Computed values

compound & system & functional & remark & result \\
\hline
clean TiN(100) vs. a-SiO$_{2}$ with 4.1 OH/nm² & initial uptake of MoCl5 after the inhibitor methanethiol (100 Pa; a full layer wherever it stays), precursor at 10 Pa & transition-state theory on r²SCAN+rVV10 (no better than guessing on published processes) & this method missed its lab check on sticking probabilities; first steps on ideal surfaces, not a film's selectivity; one patch of a glass that a learned potential made; the slab has a lower form; this approach missed its lab check on selectivity; uptake on SiO2 may be too low; uptake on TiN(100) is rough & lg of the uptake rate on TiN(100) relative to that on SiO$_{2}$, at 250 °C 1.0; lg of the uptake rate on TiN(100) relative to that on SiO$_{2}$, at 400 °C 1.7 \\
dissociation of InCl$_{2}$(PH$_{3}$)⁻ into InCl(PH$_{3}$)⁻ and Cl in the gas phase & - & ωB97M-V//ωB97X-D3(BJ) & not checked against measurements & D(0 K) 4.79 eV \\